[r2SCAN+rVV10] monoclinic Tl2HfSnSe4 in C2/c, monoclinic: maximum eigenvalue of the hole effective-mass tensor = 0.52 m_e, VB1–VB2 splitting at the VBM = 0.82 eV, smallest vertical gap to the next band up among states near the conduction band edge = 0.70 eV, smallest energy separation to the next band among states near the valence band maximum = 0.51 eV, energy separation between the CBM and the opposite-spin conduction band edge = 0.00 eV, magnitude of the exchange splitting of the valence band edge = 0.00 eV
[DFT (r2SCAN)] rhombohedral Mg2PBr in R-3m, rhombohedral: density = 2.85 g/cm^3, decomposition energy ΔEd (compound minus competing phases) = 48 meV atom⁻¹, atomization energy per atom = 3.15 eV atom⁻¹
[DFT (r2SCAN)] cubic CsVN2 in Fd-3m, cubic: density = 4.89 g/cm^3, decomposition energy ΔEd (compound minus competing phases) = -201 meV atom⁻¹, atomization energy per atom = 4.70 eV atom⁻¹
[hybrid DFT (HSE06)] tetragonal LuIn7P8S32 in I-4, tetragonal: theoretical bandgap energy = 3.33 eV
[r2SCAN+rVV10] tetragonal PtHgBi2 in P4/mmm, tetragonal: formation energy = -0.04 eV atom⁻¹
[DFT (r2SCAN)] rhombohedral Zr4C3H in R-3m, rhombohedral: mean atomic volume = 13.0 A^3/atom
[hybrid DFT (HSE06)] CaBe2P2 in P-3m1: theoretical bandgap energy = 1.38 eV
[DFT (r2SCAN)] tetragonal MgNi2Be2 in I4/mmm, tetragonal: magnetization M = 0.00 Bohr magnetons per atom
[DFT (r2SCAN)] hexagonal SrCo2Al9 in P6/mmm, hexagonal: mean atomic volume = 17.3 A^3/atom
[hybrid DFT (HSE06)] Bi5O4S2Cl3 in I4mm: theoretical bandgap energy = 1.31 eV
[DFT (r2SCAN)] rhombohedral Ti4MoC4N in R-3m, rhombohedral: magnetization M = 0.00 Bohr magnetons per atom
[DFT (r2SCAN)] tetragonal LiRuP in P4/nmm, tetragonal: mean atomic volume = 15.2 A^3/atom